Formula	System	Method	Remark	Segregation energy E_seg relative to the slab centre (negative = favourable) [eV per Al]
M-phase (P21/c) ZrO₂ (1̄11) film with 6 layers of metal ions and vacuum on both sides	2×1 cell, bare, doped with 2 Al for Zr and 1 O vacancy per 89 Å² cell, dopants in the outermost cation layer	one-shot HSE06 on r2SCAN+rVV10 orbitals and geometries	the same calculation in r2SCAN+rVV10 missed its lab check	-0.788